Calculated properties

A gold-on-scandium substitution in cubic O3Sc2 (Wyckoff position 24d, 6-fold coordinated by O, mean distance 2.12 Å, chemical potentials at the lowest formation energy: Δμ(Au) = 0 eV, Δμ(Sc) = -8.01 eV (referenced to the elements)) was studied in r2SCAN with HSE06 band edges (remark: not checked against measurements), where its formation energy at the VBM for charge state +2 equals -0.35 eV, its formation energy at the VBM for charge state 0 equals 2.21 eV, its formation energy at the VBM for charge state -1 equals 5.30 eV, its formation energy at the VBM for charge state -2 equals 8.39 eV and its defect formation energy with EF halfway between the VBM and CBM equals 2.21 eV.

A strontium-on-aluminum substitution in cubic ordered Ga0.25Al0.75P in P-43m (ordered alloy, under the most favorable growth conditions for the defect, Δμ_Sr = -2.39 eV and Δμ_Al = -1.25 eV relative to the elemental phases) was studied in r2SCAN with HSE06 band edges + a polaron self-interaction correction (remark: not converged with the cell's size; not checked against measurements), where its formation energy at the VBM for charge state 0 equals 3.46 eV.

Within r2SCAN with HSE06 band edges, interstitial Pt in ZrSiO4 in I41/amd (in the growth that favours it most, with chemical potentials relative to the elements of 0 eV for Pt) (remark: a lower state may be missing; an unsure finite-size correction; not checked against measurements) is found to have a formation energy at the VBM for charge state +4 of -2.54 eV and a formation energy at the VBM for charge state +3 of -1.13 eV.

C on Se's site in rhombohedral Bi2Se3 in R-3m (on the 6c site with 3 Bi neighbours at a mean 2.85 Å, in the growth that favours it most, with chemical potentials relative to the elements of 0 eV for C and -0.73 eV for Se) was studied in r2SCAN+rVV10 with HSE06 band edges (remark: not checked against measurements), where its formation energy at the VBM for charge state -1 equals 4.94 eV, its formation energy at the VBM for charge state -2 equals 5.58 eV and its defect formation energy with EF halfway between the VBM and CBM equals 4.53 eV.

Within r2SCAN with HSE06 band edges, Ag on Si's site in HfSiO4 in I41/amd (in the growth that favours it most, with chemical potentials relative to the elements of 0 eV for Ag and -7.1 eV for Si) (remark: not converged with the cell's size; not checked against measurements) is found to have a formation energy at the VBM for charge state +1 of 4.68 eV, a formation energy at the VBM for charge state 0 of 5.89 eV, a formation energy at the VBM for charge state -1 of 7.80 eV, a formation energy at the VBM for charge state -2 of 11.03 eV, a formation energy at the VBM for charge state -3 of 15.39 eV and a defect formation energy with EF halfway between the VBM and CBM of 3.79 eV.

Within r2SCAN with HSE06 band edges, W on Zn's site in Zn4SeS3 in P-43m (an ordered alloy, in the growth that favours it most, with chemical potentials relative to the elements of 0 eV for W and -0.61 eV for Zn) (remark: not checked against measurements) is found to have a formation energy at the VBM for charge state +2 of 0.41 eV, a formation energy at the VBM for charge state +1 of 1.96 eV, a formation energy at the VBM for charge state 0 of 4.17 eV, a formation energy at the VBM for charge state -1 of 6.88 eV, a formation energy at the VBM for charge state -2 of 10.05 eV and a defect formation energy with EF halfway between the VBM and CBM of 3.45 eV.

A lead-on-antimony substitution in orthorhombic Sb2Se3 (4c site, 6 Se neighbors, mean distance 2.95 Å, chemical potentials giving the lowest formation energy: Δμ(Pb) = -1.32 eV, Δμ(Sb) = -0.71 eV (elemental references)) was studied in r2SCAN+rVV10 with HSE06 band edges (remark: not checked against measurements), where its formation energy at the VBM for charge state +1 equals 0.23 eV, its formation energy at the VBM for charge state -1 equals 0.72 eV and its defect formation energy with EF halfway between the VBM and CBM equals 0.01 eV.

Within r2SCAN with HSE06 band edges, a manganese-on-gallium substitution in cubic ordered Ga0.75Al0.25P in P-43m (ordered alloy, under the most favorable growth conditions for the defect, Δμ_Mn = -1.01 eV and Δμ_Ga = -0.84 eV relative to the elemental phases) (remark: the defect may not keep this charge in a larger cell; not checked against measurements) is found to have a formation energy at the VBM for charge state +2 of 1.29 eV and a formation energy at the VBM for charge state -2 of 4.63 eV.

Within HSE06, an aluminum-on-titanium substitution in rutile O2Ti (using elemental reference phases for the atomic chemical potentials) (remark: a hybrid suits this metal reservoir poorly; not checked against measurements) is found to have a formation energy at the VBM for charge state +1 of 2.42 eV.

Pd on Li's site in ferroelectric LiNbO3 in R3c (in the growth that favours it most, with chemical potentials relative to the elements of 0 eV for Pd and -3.2 eV for Li) was studied in r2SCAN with HSE06 band edges (remark: not checked against measurements), where its formation energy at the VBM for charge state +3 equals -6.70 eV, its formation energy at the VBM for charge state +2 equals -4.06 eV, its formation energy at the VBM for charge state +1 equals -1.48 eV, its formation energy at the VBM for charge state 0 equals 2.07 eV, its formation energy at the VBM for charge state -1 equals 5.54 eV and its defect formation energy with EF halfway between the VBM and CBM equals 0.85 eV.

Within r2SCAN+rVV10 with HSE06 band edges, a rhodium-on-aluminum substitution in AlSb (at the chemical-potential limit giving the lowest formation energy, Δμ(Rh) = -1.83 eV, Δμ(Al) = -0.48 eV (elemental references)) (remark: not checked against measurements) is found to have a formation energy at the VBM for charge state +2 of 2.68 eV, a formation energy at the VBM for charge state +1 of 2.79 eV, a formation energy at the VBM for charge state 0 of 3.35 eV, a formation energy at the VBM for charge state -1 of 4.29 eV, a formation energy at the VBM for charge state -2 of 5.69 eV and a formation energy at the VBM for charge state -3 of 7.89 eV.

Within r2SCAN with HSE06 band edges + a polaron self-interaction correction, a bismuth-on-zinc substitution in cubic ordered Mg0.25Zn0.75Se in P-43m (ordered alloy, under the most favorable growth conditions for the defect, Δμ_Bi = 0 eV and Δμ_Zn = -0.99 eV relative to the elemental phases) (remark: not converged with the cell's size; not checked against measurements) is found to have a formation energy at the VBM for charge state 0 of 1.70 eV.

A ruthenium-on-silicon substitution in orthorhombic CN4Si2 in Aea2 (growth conditions Δμ_Ru = 0 eV and Δμ_Si = -2.98 eV, measured from the elemental solids or gases) was studied in r2SCAN with HSE06 band edges (remark: the host itself is unstable; the chemical potentials are unsure; an unsure finite-size correction; not checked against measurements), where its formation energy at the VBM for charge state -3 equals 15.92 eV and its formation energy at the VBM for charge state -4 equals 22.24 eV.

Interstitial molybdenum in α-quartz GeO2 (using elemental reference phases for the atomic chemical potentials) was studied in HSE06 (remark: a lower state may be missing; a hybrid suits this metal reservoir poorly; not checked against measurements), where its formation energy at the VBM for charge state +1 equals 0.17 eV.

A selenium-on-oxygen substitution in ordered Hf0.5Zr0.5O2 in P-1 (at the 2i position of the ordered alloy, a site surrounded by 1 Hf, 2 Zr and 1 O atoms at 2.20 Å on average, under growth where the defect forms most readily, with Se and O chemical potentials of -0.21 and -3.46 eV relative to their elemental values) was studied in r2SCAN with HSE06 band edges (remark: an unsure finite-size correction; not checked against measurements), where its formation energy at the VBM for charge state +6 equals -5.79 eV, its formation energy at the VBM for charge state +5 equals -4.59 eV and its formation energy at the VBM for charge state +4 equals -4.18 eV.

Within r2SCAN+rVV10 with HSE06 band edges, an iron-on-aluminum substitution in cubic ordered AlSb0.75As0.25 in P-43m (ordered alloy, under the most favorable growth conditions for the defect, Δμ_Fe = -0.1 eV and Δμ_Al = -0.48 eV relative to the elemental phases) (remark: not converged with the cell's size; not checked against measurements) is found to have a formation energy at the VBM for charge state +1 of 1.57 eV.

A vanadium-on-cadmium substitution in zinc-blende CdS (at the chemical-potential limit giving the lowest formation energy, Δμ(V) = -1.59 eV, Δμ(Cd) = -0.55 eV (elemental references)) was studied in r2SCAN with HSE06 band edges (remark: the defect may not keep this charge in a larger cell; not checked against measurements), where its formation energy at the VBM for charge state +3 equals -0.86 eV.

A tin-on-zinc substitution in zinc-blende SZn in F-43m (at the chemical-potential limit giving the lowest formation energy, Δμ(Sn) = -0.47 eV, Δμ(Zn) = -1.47 eV (elemental references)) was studied in r2SCAN with HSE06 band edges (remark: not checked against measurements), where its formation energy at the VBM for charge state +2 equals -1.53 eV, its formation energy at the VBM for charge state +1 equals -0.04 eV, its formation energy at the VBM for charge state 0 equals 1.81 eV, its formation energy at the VBM for charge state -1 equals 5.51 eV, its formation energy at the VBM for charge state -2 equals 9.09 eV and its defect formation energy with EF halfway between the VBM and CBM equals 1.64 eV.

A bismuth-on-selenium substitution in α-GeSe in Pnma (at the chemical-potential limit giving the lowest formation energy, Δμ(Bi) = -0.42 eV, Δμ(Se) = -0.45 eV (elemental references)) was studied in r2SCAN+rVV10 with HSE06 band edges (remark: not checked against measurements), where its formation energy at the VBM for charge state +3 equals 1.84 eV, its formation energy at the VBM for charge state +1 equals 1.80 eV, its formation energy at the VBM for charge state 0 equals 2.09 eV, its formation energy at the VBM for charge state -1 equals 2.35 eV and its defect formation energy with EF halfway between the VBM and CBM equals 1.67 eV.

Within r2SCAN+rVV10 with HSE06 band edges, Ge on Te's site in Mg3CdTe4 in P-43m (an ordered alloy, in the growth that favours it most, with chemical potentials relative to the elements of 0 eV for Ge and -1.03 eV for Te) (remark: an unsure finite-size correction; not checked against measurements) is found to have a formation energy at the VBM for charge state +4 of 0.80 eV.

Interstitial tantalum in bromellite (BeO) (using elemental reference phases for the atomic chemical potentials) was studied in HSE06 (remark: a lower state may be missing; not converged with the cell's size; a hybrid suits this metal reservoir poorly; not checked against measurements), where its formation energy at the VBM for charge state -2 equals 29.96 eV, its formation energy at the VBM for charge state -3 equals 38.49 eV and its formation energy at the VBM for charge state -5 equals 56.68 eV.

Interstitial tungsten in tetragonal ordered AlSb0.5As0.5 in P-4m2 (alloy with ordered site occupancies, growth conditions best suited to forming the defect, μ_W − μ_W(elemental) = 0 eV) was studied in r2SCAN+rVV10 with HSE06 band edges (remark: a lower state may be missing; not checked against measurements), where its formation energy at the VBM for charge state +2 equals 2.69 eV, its formation energy at the VBM for charge state +1 equals 2.98 eV, its formation energy at the VBM for charge state 0 equals 3.88 eV and its defect formation energy with EF halfway between the VBM and CBM equals 3.64 eV.

Within r2SCAN with HSE06 band edges, an arsenic-on-oxygen substitution in m-O2Zr (4e Wyckoff site, 3 Zr + 1 O neighbours, mean distance 2.21 Å, most favourable growth conditions, Δμ_As = -0.21 eV and Δμ_O = -4.39 eV relative to the elemental phases) (remark: an unsure finite-size correction; not checked against measurements) is found to have a formation energy at the VBM for charge state +7 of -10.57 eV and a formation energy at the VBM for charge state +6 of -8.93 eV.

A silver-on-titanium substitution in tetragonal BaO3Ti in P4mm (using elemental reference phases for the atomic chemical potentials) was studied in HSE06 (remark: the perfect host is probably unstable at 0 K; a hybrid suits this metal reservoir poorly; not checked against measurements), where its formation energy at the VBM for charge state -3 equals 15.24 eV.